Computed values

Formula, System, Functional, Remark, "Core-level Hf 4f7/2 binding energy (from the vacuum level of the adsorbate-free surface, calibrated to one measured line) [eV]"
clean monoclinic HfO2(001) surface, "surface Hf atom (bonded to 4 O, and to 2 Cl of the adsorbate; 0.8 Å below the adsorbate-free surface's top heavy atom) beside intact adsorbed ZrCl4, coverage 0.95 per nm²", r²SCAN ΔSCF on r²SCAN+rVV10 geometries, "its lab check passed, but had no case like this; the surface is metastable, as it has a lower form; partly dissociated, with a bond stretched by over 18%; its calibration, in a metal, may not carry over; a bond of the surface opens; less sure for a transition metal in a compound", 22.41